| Crystal | Space group | Method | Reflectivity (450 nm) [%] | Reflectivity (550 nm) [%] | Reflectivity (633 nm) [%] | Reflectivity (650 nm) [%] |
|---|---|---|---|---|---|---|
| Pd3Pt3Ag2 | C2/m | DFT-r2SCAN | 62 | 67 | 71 | 71 |
| La6P3SeS2 | C2/m | r2SCAN+rVV10 | 28 | 22 | 13 | 11 |
| CoAuSe2 | P6_3/mmc | DFT-r2SCAN | 38 | 41 | 45 | 45 |
| Mg2Ag4Zn3 | C2/m | DFT-r2SCAN | 65 | 57 | 71 | 73 |
| LuCu4Al8 | I4/mmm | DFT-r2SCAN | 67 | 66 | 65 | 65 |
| La2Pt3Zn2 | Cmcm | DFT-r2SCAN | 48 | 46 | 56 | 58 |
| DyPtGa | Pnma | DFT-r2SCAN | 40 | 47 | 53 | 53 |
| Sc8Ge3PTe4 | R-3m | DFT-r2SCAN | 39 | 38 | 44 | 45 |